- ilmenite-type SnZnO₃(0001) surface, 9.5 Å film: PBE+D3(BJ) surface energy 0.66 J/m²
- AlGaP₂(11-20) surface (space group P3m1), 5.8 Å film: HSE06@PBE ionization potential 6.18 eV
- Pb₄Pt(001) surface (space group Ccce), 10.0 Å film: optB88-vdW work function 3.94 eV
- Sc2PtZn, (110) film, about 9 Å thick, with Mg for the outermost Sc: GGA-PBEsol work function 3.93 eV
- Al₂NP(11-20) surface (space group R3m), 8.6 Å film: GGA-PBEsol mean distance to the nearest neighbour 1.988 Å, distance between the film's outermost nuclei 8.001 Å, shortest distance between two atoms 1.819 Å
- Cd₂MgS₃(100) surface (space group Pmn2₁), 8.2 Å film: r²SCAN ionization potential 6.45 eV
- rock-salt LiCl (space group Fm-3m), S substituting for Cl, 1 in 27: PBE+D4 (remark: doubtful: it includes the strain energy of another functional's geometry) substitution energy 3.39 eV
- α-Al(111) surface, 18.7 Å film: r²SCAN surface energy 0.92 J/m² [observed: Al (Fm-3m): mean surface energy 0.98 J/m²]
- PtNiGeSi (space group P21/m), (010) surface, 3.5 Å film: GGA-PBEsol density of states within about 0.2 eV of the Fermi level 0.383 states/eV per atom
- Au(111) surface (space group Im-3m), 9.4 Å film: rSCAN density of states within about 0.2 eV of the Fermi level 0.311 states/eV per atom
- InGaMgO4 (space group R3m): PBE0@PBE theoretical band gap 4.12 eV
- TiAl3-type Pd3In (space group I4/mmm), (100) surface, 6.1 Å film: GGA-PBE (remark: doubtful: it includes the strain energy of another functional's geometry) surface energy 1.28 J/m²
- MgCu2-type Pd₂Ba, palladium-site platinum, 1 in 16: MACE-MPA-0 (machine-learned potential) substitution energy -0.31 eV
- Pb2Sn2S2TeSe (space group P4/mmm): PET-OMAD-S (machine-learned potential) energy of mixing from PbSnSSe and PbSnSTe in the P4/mmm structure 13.56 meV/atom
- MgZn2O3 (space group Imm2), (010) surface, 9.7 Å film: GGA-PBEsol electron affinity 4.46 eV
- CrB-type NiB(001) surface, 7.4 Å film: GGA-PBEsol work function 5.26 eV